DFT results

Calculations on the hexagonal YHgHf2N2(10-12) surface [P63/mmc] with r2SCAN yield a surface energy γ of 1.72 J m-2.
Calculations on the (0001) surface of MgNi4O8 [R-3m] with band alignment (HSE06, as a correction to r2SCAN+U+rVV10) (remark: about 0.6 eV less on a face of like energy; a learned potential puts a cut that couldn't be used 0.11 J/m² lower) yield a minimum band offset relative to silicon (HSE06) of -0.23 eV.
With the study of doping limits (r2SCAN+rVV10, against HSE06's band edges), we obtain for tetragonal NaTl4In5Se10 [I4/mcm] a p-type pinning level E_pin − E_VBM of -0.69 eV and an n-type Fermi-level limit below EC of 0.30 eV.
With optB86b-vdW, we obtain for the tetragonal HfBi(001) surface [P4/nmm] a surface energy γ of 0.27 J m-2.
Calculations on the rhombohedral Hf2Zr5B4N4(01-15) surface [R-3m] with r2SCAN yield a surface energy γ of 2.36 J m-2.
With r2SCAN+D4, we obtain for rhombohedral Ga2CrTe3 [R3m] a crystallographic density Dx of 5.91 g/cc, an energy relative to competing phases of 172 meV per atom and a Fermi-level density of states of 0.45 per eV per atom.
With HSE06, we obtain for monoclinic SrSi4O9 [C2] a computed E_gap of 6.48 eV.
Calculations on rhombohedral WCo3Ge4 [R3] with r2SCAN yield a modulus of rigidity (G) of 64 GPa and a modulus of elasticity in tension of 171 GPa.